Computed values

When Sc at the Cu(111)/β-Si3N4(0001) coincidence interface (most stable site, one solute atom per 0.50 nm², matched at 9:1 surface cells, rotated by 0°, Si3N4 strained by -0.3% and -0.3%) is calculated with r²SCAN (remark: an idealized interface, with no sites tried inside the Si3N4), the distance from the Sc solute to the nearest N atom is 2.11 Å, the distance from the Sc solute to the nearest Cu atom is 2.60 Å, the distance from the Sc solute to the nearest Si atom is 2.88 Å, the Bader partial charge of the Sc impurity atom is 1.71 e, the Hirshfeld magnetic moment on the Sc solute atom is 0.00 Bohr magnetons and the atomic volume of the Sc solute (Voronoi) is 13.7 Å³.